Relaxed structures from a DFT study of an As dangling bond (backed by one Al, one Ga and one In) near the interface of Al2O3 on As-terminated In0.5Ga0.5As(001)

They can include metastable forms and reference structures, such as a clean host or a free molecule. Learned potentials proposed many of the starting structures, and made any amorphous part.

A reaction's end (Al58As56Ga24H6In24O82), relaxed in r2SCAN:
250
Lattice="11.849 0 0 0 11.7451 0 -0.5169 -0.4714 31.2563" pbc="T T T"
As 0.895 0.691 0.208
As 8.006 2.037 0.19
As 8.132 7.759 0.237
As 4.182 4.747 0.251
As 10.681 4.879 0.449
H 5.29 5.771 0.433
As 0.708 6.539 0.552
As 3.452 9.331 0.634
As 9.626 9.707 0.617
In -0.024 2.752 1.54
In 5.799 8.744 1.533
In 5.772 2.939 1.648
Ga 2.651 11.465 1.58
Ga 8.551 0.014 1.716
Ga 2.66 5.738 1.933
Ga 9.018 5.969 1.872
In 11.704 8.647 1.899
As 4.131 1.314 2.974
As 10.105 1.396 3.099
As 7.414 4.423 3.097
As 4.217 7.221 3.196
As 7.275 10.19 3.187
As 1.442 4.113 3.287
As 1.42 10.154 3.312
As 10.149 7.316 3.521
In 5.676 -0.06 4.611
Ga 8.717 2.847 4.56
Ga 2.884 2.73 4.652
In 5.749 5.729 4.676
Ga 2.834 8.662 4.676
In 11.61 11.644 4.659
In 11.744 5.656 4.751
Ga 8.667 8.781 4.76
As 1.456 1.308 6.111
As 7.338 1.386 6.061
As 4.201 4.213 6.143
As 10.047 4.249 6.142
As 7.313 7.244 6.149
As 4.155 10.179 6.132
As 1.476 7.199 6.151
As 10.063 10.205 6.192
Ga 8.692 -0.056 7.572
In 5.791 2.796 7.64
In 11.707 2.795 7.563
Ga 2.827 5.713 7.568
Ga 8.704 5.776 7.582
In 5.746 8.723 7.62
In 11.693 8.679 7.597
Ga 2.786 11.604 7.61
As 10.09 1.355 9.035
As 1.441 4.281 9.03
As 4.161 7.192 9.035
As 4.158 1.326 9.087
As 7.364 4.319 9.086
As 10.071 7.227 9.068
As 1.433 10.146 9.089
As 7.362 10.211 9.051
In 11.669 -0.107 10.524
Ga 2.783 2.821 10.508
Ga 8.767 2.843 10.489
In 11.668 5.717 10.496
Ga 2.802 8.626 10.506
Ga 8.72 8.75 10.518
In 5.783 -0.11 10.565
In 5.739 5.777 10.553
As 4.212 10.067 11.944
As 1.366 1.424 11.988
As 7.405 1.423 11.973
As 10.133 4.227 12.015
As 4.146 4.265 12.004
As 1.399 7.173 11.964
As 7.335 7.289 11.98
As 10.093 10.195 12.024
Ga 2.788 -0.153 13.218
Ga 8.735 5.775 13.314
Ga 2.708 5.677 13.438
In -0.164 8.658 13.444
Ga 8.776 0.016 13.464
In 5.826 2.872 13.472
In 5.795 8.715 13.586
In -0.182 2.814 13.658
As 4.194 1.226 14.661
As 1.465 10.232 14.734
As 10.028 7.153 14.838
As 7.4 4.455 14.912
As 4.036 7.147 14.864
As 7.472 10.324 14.925
As 1.45 4.28 15.147
As 10.054 1.366 15.197
Ga 2.897 8.876 16.223
Ga 2.845 2.459 16.276
Ga 8.861 8.782 16.301
In 5.621 -0.152 16.352
In 5.72 5.855 16.376
Ga 8.59 3.007 16.516
In 11.572 5.829 16.496
In -0.066 11.481 16.501
As 4.687 3.633 17.544
As 0.83 8.018 17.478
As 6.663 8.011 17.528
As 2.139 0.573 17.664
As 6.634 1.976 17.766
As 4.699 9.608 17.811
As 10.682 9.488 17.909
H 7.784 10.675 18.029
As 10 4.569 18.239
H 10.252 1.319 18.342
H 9.788 0.722 18.418
O 8.495 10.983 18.598
H 1.189 7.72 18.919
Al 3.124 3.905 19.431
O 1.52 4.686 19.675
Al -0.094 3.876 19.846
O 6.874 5.851 19.8
Al 1.569 1.09 19.935
O 0.05 2.095 19.862
Al 8.629 5.68 20.018
Al 6.918 7.815 19.959
Al 7.333 1.791 20.174
O 6.854 9.557 20.25
Al 8.354 10.603 20.332
O 4.519 0.279 20.416
O 2.819 2.415 20.387
O 9.003 2.404 20.401
Al 10.429 1.32 20.47
O 3.86 5.128 20.534
O 8.737 7.447 20.466
O 9.94 -0.309 20.699
Al 5.686 10.807 20.727
O 5.95 2.746 20.826
O 7.176 0.169 20.871
Al 5.498 5.699 20.878
Al 4.396 1.846 20.977
Al 2.174 5.827 21.033
O 1.104 -0.061 21.138
O 5.463 7.456 21.103
O 2.672 7.515 21.392
O 0.439 6.409 21.542
O 11.179 3.94 21.559
O 8.705 4.899 21.62
Al 9.75 8.26 21.782
O -0.358 8.895 21.817
Al 4.181 8.291 22.018
O 8.89 9.769 21.961
Al 9.355 3.261 22.074
O 4.75 10.002 22.064
Al 0.623 10.448 22.218
O 10.388 1.441 22.304
Al 1.085 7.904 22.316
O 6.203 5.093 22.412
Al 6.146 3.301 22.542
O 1.964 4.752 22.504
Al 9.736 11.295 22.541
O 4.246 2.655 22.599
Al 0.146 5.08 22.639
O 7.786 2.532 22.686
Al 7.871 5.854 22.921
O 1.9 9.474 22.949
Al 2.676 3.309 23.107
O 9.288 7.063 23.051
O 11.295 11.031 23.475
Al 11.324 2.196 23.556
O 1.221 2.435 23.58
Al 4.815 10.972 23.597
O 5.893 0.775 23.684
O 4.086 7.715 23.722
O 10.081 3.396 23.79
O 8.559 -0.087 23.853
Al 7.538 1.348 23.966
O 1.271 7.383 24.029
O 3.552 0.515 24.167
O 7.031 7.082 24.201
O 6.012 3.185 24.344
O -0.305 5.289 24.349
O 8.186 4.914 24.436
O 6.19 10.044 24.361
Al 4.644 1.923 24.505
Al 2.575 8.635 24.5
Al 8.765 7.52 24.711
O 3.234 3.319 24.812
Al 5.372 7.207 24.808
O 3.785 9.967 24.824
O 9.093 9.154 24.947
Al 7.867 10.324 24.894
Al 9.904 4.699 25.087
Al -0.31 -0.325 25.192
O -0.333 1.501 25.2
Al 6.612 4.615 25.162
Al 0.857 6.233 25.295
Al 1.43 2.333 25.434
O 5.093 5.521 25.363
Al 2.983 -0.346 25.663
O 7.99 1.654 25.705
O 1.225 10.731 25.741
Al 3.614 4.647 25.948
O 9.651 6.538 25.915
O 2.455 5.901 25.973
Al 5.402 9.882 25.986
O 4.986 1.888 26.305
O 5.349 8.12 26.338
O 2.221 8.46 26.27
O 10.22 -0.114 26.383
O 2.438 1.221 26.369
Al 9.714 1.694 26.432
O 0.944 3.617 26.429
O 9.844 3.56 26.471
O 7.147 10.315 26.554
Al 6.642 2.254 26.717
O 6.798 4.032 26.784
O 0.307 6.736 26.901
O 4.388 11.048 26.89
Al 10.536 7.465 27.24
O 11.131 9.159 27.245
Al 1.092 9.536 27.26
O 3.552 3.816 27.535
Al 2.129 7.004 27.478
Al 3.543 1.983 27.587
Al 10.63 10.763 27.889
Al 1.082 3.591 28.14
Al 5.197 7.589 28.054
O 9.471 1.845 28.249
O 3.814 6.493 28.249
O 8.48 8.337 28.189
Al 7.752 9.934 28.173
Al 9.692 3.65 28.278
O 0.481 11.092 28.282
O 6.974 1.929 28.383
Al 6.751 4.79 28.375
O 6.574 6.533 28.44
O 1.767 8.449 28.619
O 1.897 2.078 28.703
O 9.101 11.003 28.717
Al 4.783 11.14 28.652
O 11.326 4.025 28.812
O 8.458 4.851 28.792
O 1.665 5.233 28.796
O 10.347 6.678 28.845
O 4.692 9.11 28.819
O 4.514 1.263 28.924
Al 3.596 4.871 29.036
O 6.594 11.058 28.989
Al 8.09 0.723 29.126
Al 8.448 6.792 29.087
O 2.984 11.009 29.201
Al 1.546 0.389 29.336
O 5.468 4.015 29.276
Al -0.112 5.666 29.438
Al 3.037 9.251 29.575
Al 5.761 2.269 29.667
H 9.551 9.431 30.45

A reaction's end (Al58As56Ga24H6In24O82), relaxed in r2SCAN:
250
Lattice="11.849 0 0 0 11.7451 0 -0.5169 -0.4714 31.2563" pbc="T T T"
As 0.929 0.743 0.228
As 7.944 2.071 0.235
As 4.142 4.717 0.211
As 8.125 7.752 0.259
As 10.675 4.87 0.407
H 5.251 5.743 0.381
As 0.699 6.535 0.502
As 3.48 9.371 0.642
As 9.613 9.712 0.633
In 11.822 2.779 1.557
In 5.807 8.738 1.555
Ga 2.663 11.491 1.602
Ga 8.536 0.021 1.744
In 5.736 2.96 1.688
Ga 2.642 5.737 1.911
Ga 9.021 5.964 1.862
In 11.708 8.64 1.888
As 4.121 1.325 3.01
As 10.101 1.411 3.099
As 7.407 4.44 3.106
As 4.206 7.213 3.183
As 7.269 10.194 3.206
As 1.434 4.135 3.297
As 1.415 10.16 3.305
As 10.155 7.31 3.514
In 5.678 -0.053 4.638
Ga 8.713 2.859 4.569
Ga 2.87 2.748 4.673
In 5.742 5.745 4.69
Ga 2.832 8.667 4.672
In 11.61 11.655 4.662
In 11.742 5.67 4.775
Ga 8.674 8.78 4.765
As 1.444 1.323 6.124
As 7.346 1.396 6.069
As 4.15 10.181 6.139
As 4.194 4.23 6.155
As 10.043 4.256 6.153
As 1.479 7.214 6.159
As 7.309 7.258 6.158
As 10.062 10.216 6.191
Ga 8.696 -0.049 7.587
In 5.793 2.806 7.64
In 11.7 2.809 7.593
Ga 2.823 5.732 7.589
Ga 8.698 5.785 7.594
In 5.745 8.736 7.642
In 11.696 8.698 7.602
Ga 2.786 11.618 7.619
As 4.171 1.337 9.086
As 10.087 1.36 9.059
As 1.436 4.305 9.052
As 7.354 4.327 9.089
As 4.158 7.207 9.056
As 10.066 7.251 9.062
As 1.436 10.16 9.093
As 7.359 10.23 9.07
In -0.167 -0.1 10.545
Ga 2.81 2.843 10.509
Ga 8.747 2.85 10.503
In 11.655 5.757 10.512
Ga 2.8 8.65 10.528
Ga 8.724 8.765 10.531
In 5.78 -0.093 10.595
In 5.731 5.776 10.571
As 1.426 1.421 11.968
As 7.391 1.441 12.008
As 4.147 4.278 12.042
As 10.101 4.263 11.999
As 1.394 7.205 11.985
As 7.327 7.3 11.974
As 4.209 10.082 11.975
As 10.105 10.201 12.04
Ga 2.827 -0.123 13.284
Ga 8.685 5.779 13.333
Ga 8.795 0.03 13.476
In -0.127 2.861 13.543
In 5.815 2.877 13.54
Ga 2.705 5.718 13.469
In -0.145 8.694 13.497
In 5.788 8.699 13.598
As 4.184 1.256 14.78
As 10.024 7.139 14.833
As 1.462 10.3 14.806
As 4.03 7.17 14.921
As 7.464 10.305 14.903
As 7.314 4.535 14.974
As 10.162 1.44 15.07
As 1.435 4.277 15.121
Ga 8.832 8.759 16.269
Ga 2.877 8.911 16.273
In 5.697 -0.147 16.397
Ga 2.817 2.533 16.384
Ga 8.727 3.093 16.361
In 11.573 5.804 16.475
In -0.117 -0.17 16.557
In 5.506 5.744 16.562
O 8.913 0.522 17.52
As 0.796 8.003 17.481
As 6.6 7.956 17.531
As 7.376 1.549 17.699
As 4.601 3.511 17.743
As 2.101 0.615 17.764
As 10.682 9.465 17.864
As 4.716 9.628 17.878
H 8.013 10.691 18.078
As 10.009 4.54 18.236
H 9.24 0.239 18.412
H 7.565 10.16 18.366
H 1.117 7.719 18.936
Al 3.012 3.911 19.434
O 1.408 4.635 19.739
O 9.622 -0.277 19.836
O 6.873 5.864 19.841
Al -0.173 3.731 19.856
Al 6.89 7.797 19.945
O -0.01 1.945 19.977
Al 8.636 5.695 19.974
Al 1.569 1.037 20.076
Al 7.445 1.762 20.174
O 4.447 0.319 20.357
O 8.767 7.464 20.41
O 6.893 9.529 20.354
O 9.129 2.307 20.53
Al 8.285 10.622 20.533
Al 10.419 1.042 20.563
O 3.807 5.121 20.564
Al 5.56 10.768 20.596
O 2.736 2.479 20.66
O 6.061 2.772 20.722
O 7.079 0.15 20.833
Al 4.472 1.925 20.812
Al 5.459 5.698 20.881
Al 2.115 5.811 21.033
O 5.415 7.456 21.098
O 1.105 -0.142 21.269
O 2.614 7.489 21.406
O 11.132 3.847 21.588
O 8.729 4.938 21.606
O 0.367 6.368 21.588
Al 9.833 8.224 21.669
O -0.32 8.872 21.848
O 9.12 9.853 21.896
Al 9.325 3.307 22.023
Al 4.12 8.281 22.017
O 4.686 10.002 22.019
O 10.491 0.733 22.325
O 6.228 5.098 22.416
Al 1.066 7.828 22.387
Al 0.64 10.38 22.372
O 4.394 2.636 22.526
Al 6.166 3.302 22.476
O 1.965 4.744 22.503
O 7.782 2.521 22.643
Al 0.164 4.976 22.628
Al 2.693 3.186 22.763
Al 7.91 5.88 22.922
O 9.278 7.139 22.996
O 1.919 9.373 23.034
Al 9.726 10.818 23.243
O 1.227 2.397 23.327
Al 11.396 1.84 23.373
Al 4.771 10.946 23.574
O 5.876 0.72 23.735
O 10.084 2.997 23.687
O 4.082 7.687 23.724
O 11.406 10.704 23.831
O 8.45 -0.007 24.011
Al 7.458 1.455 24.02
O 3.519 0.489 24.121
O 1.221 7.269 24.087
O 7.077 7.045 24.224
O 6.111 3.119 24.323
O 11.431 5.153 24.318
Al 4.622 1.913 24.44
O 8.295 4.837 24.387
O 6.117 9.981 24.368
O 9.047 9.413 24.543
O 3.209 3.278 24.627
Al 8.798 7.689 24.63
Al 2.566 8.54 24.565
Al 5.382 7.16 24.784
Al 9.942 4.293 24.913
O 3.75 9.941 24.854
O -0.053 1.385 25.047
Al 7.696 10.418 24.963
Al 6.669 4.6 25.113
Al 1.515 2.37 25.227
O 5.108 5.453 25.268
Al 0.813 6.051 25.322
Al -0.142 -0.312 25.411
Al 3.009 -0.323 25.677
O 7.891 1.638 25.809
Al 3.596 4.592 25.816
O 2.474 5.879 25.941
O 1.346 10.717 25.945
O 9.563 6.923 25.959
Al 5.303 9.82 25.991
O 0.969 3.674 26.243
O 2.449 1.278 26.289
O 4.931 1.943 26.264
O 5.318 8.062 26.317
O 2.221 8.409 26.324
O 10.297 -0.001 26.483
O 9.847 3.436 26.453
Al 9.524 1.64 26.6
O 7.092 10.228 26.598
Al 6.548 2.301 26.766
O 6.813 4.065 26.759
O 0.291 6.675 26.903
O 4.407 11.088 26.878
Al 10.582 7.511 27.243
O 11.137 9.213 27.264
Al 1.129 9.525 27.348
Al 3.492 2.01 27.543
O 3.505 3.83 27.455
Al 2.135 6.952 27.481
Al 1.093 3.636 27.984
Al 10.609 10.784 27.992
Al 5.2 7.59 28.051
Al 9.684 3.681 28.304
O 3.828 6.499 28.25
Al 7.677 9.988 28.261
O 9.375 1.903 28.371
O 6.891 1.988 28.428
Al 6.75 4.819 28.355
O 6.584 6.555 28.432
O 8.4 8.436 28.362
O 0.447 11.098 28.379
O 1.841 2.108 28.616
Al 4.741 11.191 28.645
O 11.343 4.075 28.69
O 1.674 5.267 28.706
O 1.764 8.415 28.667
O 9.036 11.084 28.723
O 8.457 4.883 28.77
O 10.335 6.728 28.838
O 4.693 9.132 28.779
O 4.445 1.31 28.906
Al 3.611 4.866 28.981
O 6.535 11.142 29.018
Al 8.436 6.836 29.101
Al 7.994 0.778 29.21
O 5.418 4.067 29.217
O 2.959 11.012 29.169
Al 1.538 0.434 29.345
Al -0.1 5.701 29.37
Al 3.05 9.252 29.584
Al 5.665 2.326 29.704
H 9.528 9.432 30.461

A reaction's end (Al58As56Ga24H6In24O82), relaxed in r2SCAN:
250
Lattice="11.849 0 0 0 11.7451 0 -0.5169 -0.4714 31.2563" pbc="T T T"
As 0.892 0.697 0.226
As 7.971 2.058 0.224
As 4.15 4.715 0.236
As 8.124 7.753 0.25
As 10.665 4.855 0.426
H 5.259 5.741 0.413
As 0.689 6.519 0.528
As 3.453 9.334 0.648
As 9.618 9.705 0.625
In 5.794 8.73 1.545
In 11.812 2.751 1.551
Ga 2.644 11.463 1.595
Ga 8.539 0.01 1.733
In 5.745 2.933 1.674
Ga 2.641 5.722 1.923
Ga 9.012 5.95 1.864
In 11.701 8.63 1.894
As 4.118 1.301 2.992
As 10.099 1.388 3.103
As 7.404 4.417 3.102
As 4.208 7.199 3.187
As 7.271 10.175 3.194
As 1.432 4.105 3.29
As 1.411 10.139 3.312
As 10.147 7.295 3.513
Ga 8.711 2.837 4.564
In 5.674 11.671 4.62
Ga 2.872 2.72 4.661
In 5.74 5.721 4.684
Ga 2.832 8.646 4.672
In 11.605 11.632 4.663
In 11.738 5.645 4.76
Ga 8.668 8.761 4.76
As 1.45 1.296 6.116
As 7.343 1.369 6.058
As 4.194 4.201 6.145
As 10.045 4.232 6.145
As 1.478 7.185 6.148
As 4.155 10.159 6.13
As 7.311 7.231 6.151
As 10.062 10.185 6.189
Ga 8.695 -0.076 7.573
In 5.793 2.778 7.63
In 11.705 2.783 7.576
Ga 2.824 5.703 7.574
Ga 8.702 5.758 7.585
In 5.749 8.712 7.627
In 11.699 8.663 7.594
Ga 2.791 11.59 7.609
As 10.093 1.33 9.038
As 1.442 4.272 9.038
As 4.164 7.178 9.036
As 4.174 1.308 9.079
As 7.361 4.293 9.078
As 10.075 7.213 9.059
As 1.443 10.127 9.08
As 7.364 10.201 9.056
In -0.16 -0.128 10.521
Ga 2.81 2.812 10.496
Ga 8.756 2.811 10.485
In 5.737 5.749 10.547
In 11.658 5.707 10.506
Ga 2.811 8.617 10.509
Ga 8.733 8.737 10.512
In 5.789 -0.121 10.581
As 7.348 7.261 11.95
As 1.418 1.395 11.956
As 7.407 1.406 12
As 4.161 4.244 12.017
As 10.113 4.197 11.996
As 1.407 7.163 11.956
As 4.222 10.053 11.957
As 10.11 10.18 12.018
Ga 2.832 -0.147 13.25
Ga 8.703 5.729 13.305
Ga 2.71 5.668 13.438
In -0.133 8.662 13.445
Ga 8.804 -0.004 13.475
In 5.842 2.863 13.517
In -0.139 2.79 13.573
In 5.814 8.666 13.561
As 4.184 1.259 14.734
As 10.064 7.087 14.78
As 1.457 10.273 14.752
As 4.049 7.142 14.852
As 7.503 10.249 14.898
As 7.34 4.511 14.964
As 10.137 1.388 15.149
As 1.438 4.231 15.096
Ga 2.922 8.899 16.176
In 5.688 -0.161 16.307
Ga 8.885 8.657 16.252
Ga 2.816 2.5 16.375
Ga 8.745 3.114 16.407
In -0.233 5.79 16.447
In 5.498 5.732 16.508
In -0.072 11.492 16.577
As 0.892 7.968 17.423
As 6.607 7.911 17.532
As 2.142 0.544 17.73
H 8.596 0.868 17.672
As 7.264 1.653 17.715
As 4.564 3.567 17.694
As 4.714 9.619 17.804
As 10.745 9.364 17.857
H 8.416 11.218 17.942
H 7.299 10.084 18.081
As 10.024 4.623 18.246
O 8.129 10.434 18.457
H 1.232 7.673 18.87
Al 3.027 3.961 19.416
O 1.435 4.71 19.747
O 9.788 -0.193 19.902
O 0.025 2.069 19.875
Al -0.145 3.844 19.872
O 6.883 5.894 19.859
Al 1.555 1.084 20
Al 8.646 5.751 20.007
Al 6.882 7.834 19.986
Al 7.441 1.814 20.18
Al 8.36 10.642 20.317
O 4.536 0.316 20.402
O 6.873 9.552 20.408
Al 10.426 1.241 20.462
O 2.766 2.464 20.474
O 9.094 2.453 20.492
O 8.755 7.519 20.454
O 3.82 5.149 20.563
O 7.191 0.184 20.834
Al 4.44 1.927 20.835
O 6.034 2.777 20.756
Al 5.676 10.832 20.76
Al 5.467 5.71 20.889
Al 2.145 5.849 21.049
O 5.419 7.466 21.129
O 1.063 -0.059 21.225
O 2.629 7.533 21.412
O 11.177 3.861 21.626
O 8.738 4.979 21.628
O 0.392 6.396 21.597
Al 9.791 8.304 21.746
O -0.326 8.897 21.831
O 9.113 9.952 21.858
Al 4.137 8.308 22.041
Al 9.32 3.35 22.076
O 4.707 10.025 22.079
O 10.449 1.065 22.28
Al 0.641 10.423 22.302
O 6.211 5.095 22.418
Al 1.068 7.878 22.369
O 4.33 2.665 22.534
Al 6.15 3.297 22.502
O 1.995 4.8 22.535
O 7.788 2.523 22.672
Al 0.182 5.028 22.658
Al 7.863 5.895 22.924
Al 9.762 11.22 22.89
Al 2.72 3.295 22.961
O 9.225 7.168 23.036
O 1.912 9.442 23.011
Al 11.378 2.071 23.421
O 1.246 2.471 23.423
Al 4.782 10.966 23.621
O 5.879 0.749 23.713
O 4.065 7.712 23.744
O 11.326 10.848 23.662
O 10.072 3.203 23.765
O 8.489 -0.062 23.988
Al 7.484 1.412 24.017
O 1.23 7.354 24.08
O 3.53 0.511 24.167
O 6.061 3.149 24.334
O -0.353 5.225 24.345
O 7.022 7.023 24.267
O 8.231 4.872 24.39
O 6.143 10.017 24.395
Al 4.634 1.919 24.485
Al 2.558 8.603 24.556
O 3.232 3.298 24.723
Al 8.758 7.554 24.728
Al 5.342 7.179 24.827
O 9.032 9.212 24.907
O 3.758 9.962 24.867
Al 9.911 4.561 25.04
Al 7.773 10.341 24.982
O -0.137 1.434 25.058
Al 6.627 4.624 25.127
Al -0.218 -0.305 25.304
Al 1.473 2.352 25.315
O 5.073 5.478 25.327
Al 0.83 6.16 25.318
Al 2.982 -0.33 25.694
O 7.921 1.655 25.777
Al 3.587 4.613 25.9
O 9.634 6.585 25.923
O 1.276 10.709 25.851
O 2.453 5.889 25.968
Al 5.332 9.859 26.017
O 2.43 1.254 26.339
O 4.946 1.92 26.297
O 0.961 3.635 26.336
O 5.312 8.096 26.349
O 2.22 8.429 26.32
O 10.278 -0.008 26.449
O 9.833 3.507 26.481
Al 9.576 1.686 26.551
O 7.072 10.299 26.618
Al 6.576 2.294 26.756
O 6.797 4.065 26.769
O 0.293 6.706 26.915
O 4.371 11.076 26.914
Al 10.541 7.462 27.234
O 11.109 9.172 27.243
Al 1.091 9.517 27.312
O 3.512 3.816 27.511
Al 2.123 6.969 27.501
Al 3.5 1.989 27.582
Al 10.605 10.767 27.934
Al 1.083 3.611 28.06
Al 5.183 7.594 28.073
Al 7.696 9.959 28.239
O 9.396 1.887 28.339
Al 9.678 3.676 28.316
O 3.814 6.493 28.265
O 8.432 8.38 28.253
O 0.45 11.073 28.339
O 6.912 1.959 28.416
Al 6.739 4.814 28.366
O 6.566 6.552 28.448
O 1.851 2.085 28.671
O 1.662 5.257 28.748
O 1.746 8.425 28.659
O 9.054 11.046 28.716
Al 4.748 11.167 28.677
O 11.333 4.054 28.754
O 8.442 4.875 28.792
O 10.329 6.7 28.844
O 4.678 9.124 28.819
O 4.465 1.289 28.935
Al 3.601 4.864 29.021
O 6.552 11.098 29.045
Al 8.431 6.818 29.105
Al 8.02 0.748 29.185
O 5.432 4.048 29.248
O 2.956 11.01 29.21
Al 1.521 0.402 29.351
Al -0.108 5.688 29.403
Al 3.023 9.25 29.594
Al 5.699 2.305 29.7
H 9.542 9.423 30.455
